Calculations on a Zn atom (bonded to 4 O at 1.88 to 1.98 Å) in amorphous In-Ga-Zn oxide (In:Ga:Zn = 2:1:1) (defect-free, quenched sample 7) with r²SCAN (remark: such values missed their lab check; a learned potential made the glass) yield a nuclear quadrupole coupling constant C_Q of ⁶⁷Zn of 13.3 MHz and an EFG asymmetry parameter η of 0.88.
With PBEsol ΔSCF on r2SCAN+rVV10 geometries, we obtain for a surface O atom (bonded to H, and to Ge of the adsorbate; accepting an H bond from O, donating an H bond to O; 0.6 Å above the adsorbate-free surface's top heavy atom) beside reacted GeH2 (turned into GeH3O (with OH from the slab, on Si)) on hydroxylated α-cristobalite SiO2(101) (single silanols, 4.9 OH/nm²) (surface coverage 0.61 nm⁻²) (remark: its lab check passed, but had no case like this; other products may be lower) an O 1s binding energy (referenced to the vacuum level of the adsorbate-free surface, calibrated to one measured line) of 537.60 eV and an O 1s BE shift from the substrate signal of -0.34 eV.
Calculations on Na migration by the interstitial mechanism in MoSi2 (I4/mmm) with PBEsol on r2SCAN geometries (remark: not checked against measurements) yield a migration barrier within the (001) plane of 2.14 eV and an Em (3D) of 3.12 eV.
Calculations on the reaction O-H* + Hf(NMe2)4 → O-Hf(NMe2)3* + HNMe2 (Hf(NMe2)4 = tetrakis(dimethylamido)hafnium) at a full inhibitor layer of butylphosphonic acid (bound by BuPO3H2 + OH* → PC4H10O3* + H2O; 3.3 per nm²), less one molecule per cell, on amorphous HfO2 with 6.7×10¹⁴ OH/cm² (supercell area of 1.19 nm²) with r2SCAN+rVV10 (remark: one patch of a glass that a learned potential made) yield a Bader atomic charge of the O atom taking part in the reaction, at the transition state of -1.24 e, a Bader atomic charge of the H atom taking part in the reaction, at the transition state of 0.56 e, a Bader atomic charge of the Hf atom taking part in the reaction, at the transition state of 2.48 e and a Bader atomic charge of the N atom taking part in the reaction, at the transition state of -1.24 e.
With transition-state theory on rev-vdW-DF2//r2SCAN+rVV10, we obtain for the reaction [C2H3O2]* + HfI4 → I* + [C2H3O2]HfI3* at a full inhibitor layer of acetic acid (bound by AcOH → C2H3O2* + ½ H2; 7.6 per nm²), less one molecule per cell, on bare ruthenium(0001) (surface cell area 1.57 nm², p = 10 Pa) (remark: not checked against measurements; a higher saddle may lie on the way; from a constrained structure, not a true saddle; the top may be a constrained point on the way into the layer; with estimated vibrations) a log10 of the net rate per site in s⁻¹ at 150 °C, for this reaction in the absence of competing ones of -5.4, a log10 of the net rate per site in s⁻¹ at 250 °C, for this reaction in the absence of competing ones of -4.6 and a log10 of the net rate per site in s⁻¹ at 350 °C, for this reaction in the absence of competing ones of -4.0.
Calculations on an O atom (bonded to 2 In and 1 Ga; 3.15 Å from the defect) at an O vacancy (charge 0; the missing O was bonded to 2 In, 1 Ga and 1 Zn; nearest metals Zn at 1.8 Å, In at 1.9 Å, In at 2.7 Å, Ga at 3.3 Å and Ga at 3.5 Å) in amorphous InGaZnO4 (cooled at 270 K/ps) with r²SCAN (remark: such values missed their lab check; a learned potential made the glass; includes a lasting rearrangement of the glass) yield a ¹⁷O quadrupole coupling C_Q (eQV_zz/h) of 5.53 MHz and an EFG asymmetry parameter η of 0.29.
With r2SCAN molecular dynamics, we obtain for a recoil event initiated on the nitrogen sublattice of silicon nitride (β-Si3N4 structure, PKA off the threefold axes with 3 Si neighbors, 182-atom supercell, 0 K, recoil direction [-0.17 0.03 0.14 1], 56° from the direction to a bonded neighbor, impact parameter 1.4 Å with the Si atom 1.0 Å ahead, single trajectory, PKA energy 20.6 eV) a PKA kinetic energy at t = 2.67 fs of 18.52 eV, a PKA kinetic energy at t = 4.02 fs of 16.71 eV, a PKA kinetic energy at t = 5.41 fs of 14.99 eV, a PKA kinetic energy at t = 7.64 fs of 12.77 eV, a PKA kinetic energy at t = 11.77 fs of 9.51 eV and a PKA kinetic energy at t = 17.56 fs of 8.23 eV.
Calculations on polar orthorhombic (Pca21) ZrO2 with Sc on 6.25% of the cation sites and compensating vacancies on 1.56% of the O sites (polar-phase (001) in-plane lattice, ε∥ = -2%, this phase in its lowest-energy epitaxial orientation, single quasirandom Zr30Sc2O63 supercell) with PBEsol (remark: not checked against measurements) yield a theoretical band-gap energy (counting any defect levels) of 3.43 eV.
Calculations on C(Si)–Ni(i) in silicon (charge 0, atom: Ni with 7 Si at 2.26 to 2.92 Å, part of the defect) with HSE06 ΔSCF on r2SCAN geometries (remark: such values missed their lab check, which had only other elements; one k-point can split like atoms by about 0.3 eV) yield a Ni 2p core-level binding energy shift relative to interstitial Ni in charge state 0 of 0.12 eV.
Calculations on the surface reaction NH2NH(a) → NHNH(a) + H(a) on the N termination of ε-TaN(10-11) with rev-vdW-DF2 (remark: this method missed its lab check) yield a barrier height from the adsorbed reactant to the transition state of 0.50 eV.
With rev-vdW-DF2, we obtain for CHCH2CCCH* dissociation into CH2CCCH* and CH* on Rh(211) a C–C distance at the transition state (breaking bond) of 1.93 Å, a transition-state imaginary-mode wavenumber with immobile slab atoms, sign dropped of 396 cm⁻¹, a net QTAIM charge on the adsorbate in the transition state of -0.75 e and a change in forward activation energy on including zero-point energy of -0.07 eV.
With TASK on r2SCAN geometries, we obtain for InGaZnO4:Si (R3m, 11.1% substitution on the Zn site, [Si] = 1.4×10²¹ cm⁻³) (crystal with separate Ga and Zn layers, neutral dopants in a periodic supercell, undoped r2SCAN lattice parameters, without SOC) (remark: not checked against measurements) a Fermi-surface band velocity as a fraction of the undoped band's, corrected for folding by the dopant superlattice of 0.99, a band-unfolding weight on the Fermi surface of 94 %, a Si-projected weight of the band at EF of 0.5 % and a host band weight on the substitution site before doping (at the Fermi surface) of 1.1 %.
Calculations on a surface Ir atom (bonded to 9 Ir, and to N of the adsorbate; 0.1 Å above the adsorbate-free surface's top heavy atom; one of 3 alike) beside the adsorbed product of the step NMe2* → NMe* + CH3* (earlier: NMe2 is adsorbed alone) on clean (111) surface of iridium (surface coverage 0.98 nm⁻²) with r2SCAN ΔSCF on r2SCAN+rVV10 geometries (remark: its lab check passed, but had no case like this; the product may have lower forms) yield an EB(Ir 4f7/2) (EF = 0, calibrated to one experimental line) of 60.58 eV, an Ir 4f7/2 BE shift from the substrate signal of -0.23 eV, an initial-state contribution to the substrate-referenced iridium 4f7/2 binding-energy shift of -0.30 eV and a final-state (screening) contribution to the Ir 4f7/2 binding energy shift from the substrate line of 0.07 eV.
With r²SCAN, we obtain for an O atom (bonded to 2 In and 1 Ga; 1.78 Å from the defect) at interstitial H (charge +1; as a hydroxyl; nearest metals Ga at 2.4 Å, In at 2.6 Å, In at 2.7 Å, In at 2.8 Å and In at 3.1 Å) in amorphous multicomponent oxide with In, Ga and Zn cations in a mole ratio of 2:1:3 (remark: not checked against measurements; a learned potential made the glass; without the cell's charged background, about 0.2 eV higher per unit of positive charge; with the core hole its sign may differ) a ΔEB(O 1s, initial state) with respect to the pristine-film O average of 0.28 eV and an initial-state ΔBE(O 1s) vs. the same atom without the defect of 0.22 eV.
With HSE06, we obtain for P(i) in zirconia (Pca2_1, orthorhombic) (remark: a lower state may be missing; the host's gap may be too narrow; this method missed its lab check) an ε(+3/+1) − Ev of 3.64 eV and an Ec − ε(+3/+1) of 1.89 eV.
With rev-vdW-DF2//r2SCAN+rVV10, we obtain for the reaction [C6H17N2Si]* + Ru(tmm)(CO)3 → [C6H17N2Si]Ru(tmm)(CO)2* + CO (Ru(tmm)(CO)3 = tricarbonyl(trimethylenemethane)ruthenium) at a full inhibitor layer of bis(dimethylamino)dimethylsilane (bound by SiMe2(NMe2)2 → SiC6H17N2* + ½ H2; 2.0 per nm²) on bare Mo(110) (1.54 nm² cell) (remark: not checked against measurements; from a constrained structure, not a true saddle; the true top may be higher) a transition-state energy referenced to the reactants at infinite separation of 1.63 eV and an activation energy Ea referenced to the adsorbed state of 2.01 eV.